DFT results

We ran HISS on a C substitutional on O adjacent to H at an interstitial site (C_O–H_i) in baddeleyite-type HfO2 (O site with Hf coordination number 3 and average bond distance 2.08 Å, supercell moment 0 μB for charge +3, 1 μB for charge +2, metastable atomic arrangement for charge +2) (remark: it has rearranged away from the named sites; one charge is never the lowest (negative U); such values missed their lab check) and found that its vertical emission energy for radiative capture of an electron by the defect in charge state +3 is 0.20 eV and its vertical photoionization energy for electron emission from charge state +2 is 2.62 eV.